Simulation summary

cubic In$_2$O$_3$, silicon-for-indium substitution adjacent to an oxygen interstitial, charge +2, C1 symmetry, local vibrational mode: the 3rd highest of 5 by PBEsol at r2SCAN's lattice (remark: its lab check passed, but had no case like this) → harmonic wavenumber ν̃ 666 cm-1
In vacancy in the interfacial region between Al$_2$O$_3$ and the As-terminated In$_{0.5}$Ga$_{0.5}$As(001) substrate, 8.4 Å into the In0.5Ga0.5As from interface 2, the lower As-terminated (001) face of In0.5Ga0.5As against Al2O3, at a site bonded to 4 As by DFT-HSE06 (remark: one site in one model; the defect moves or rebonds away from this site; this method missed its lab check) → isotropic HFCC (69Ga) of the atom with the largest spin population, charge state 0 670.1 MHz